DFT results

HSE06 hybrid DFT gives B on Ga's site next to Mn on Ga's site in wurtzite GaN (P63mc) (charge +2, spin 1, about Cs symmetry, nucleus: Ga with 4 N at 1.94 to 2.02 Å, 3.18 Å from the atom with the most spin, mean of 2 alike) a quadrupole coupling eQVzz/h of ⁶⁹Ga of 18.3 MHz, a field-gradient asymmetry η of 0.23, a net spin on the atom (in its Voronoi cell) of 0.006 electrons, a net s spin on the atom (in its PAW sphere) of 0.003 electrons and a net p spin on the atom (in its PAW sphere) of 0.005 electrons. r2SCAN on HSE06 geometries gives the calcium–vacancy complex (CaGa–VGa) in monoclinic gallium sesquioxide (charge -1, spin 1/2, on the Ga site with 4 O at a mean 1.84 Å and the Ga site with 6 O at a mean 2.00 Å, about C1 symmetry, nucleus: Ga with 5 O at 1.87 to 2.05 Å, 3.85 Å from the atom with the most spin) a quadrupole coupling eQVzz/h of ⁶⁹Ga of 28.8 MHz and a net spin on the atom (in its Voronoi cell) of 0.001 electrons.